* YAgSe2 (space group P-421m), (001) surface, 8.6 Å film: DFT-PBEsol computed band gap 1.90 eV
* Ga6Te5Se (space group #8), nanosheet, 2-layer: PBEsol+D3(BJ) computed band gap 1.26 eV